Computed values

We ran DFT (PBEsol) on Ar substituting for Ru at the basal ⟨a⟩ edge dislocation in ruthenium metal (#194) (dislocation with 1/3⟨11-20⟩ Burgers vector on the (0001) slip plane, line parallel to ⟨1-100⟩, supercell length 9.3 Å per defect along the line) and found that its Ar nearest-neighbour distance at the dislocation core is 2.51 angstrom, its Löwdin Q(Ar), core site is 0.32 e, its distance from the dislocation core center to the most stable site is 1.9 angstrom and its excess Voronoi volume of the lowest-energy site, evaluated in the undecorated dislocation core is 8.9 %.

When Rh-site Ar impurity at the 60° dislocation (b = 1/2⟨110⟩) in rhodium metal (#225) (slip vector 1/2⟨110⟩ on (111), line sense along ⟨110⟩, one defect per 8.0 Å of dislocation length) is calculated with DFT (PBEsol), the Ar nearest-neighbour distance at the dislocation core is 2.61 angstrom, the Löwdin Q(Ar), core site is 0.29 e, the distance from the dislocation core center to the most stable site is 3.1 angstrom and the excess Voronoi volume of the lowest-energy site, evaluated in the undecorated dislocation core is 7.3 %.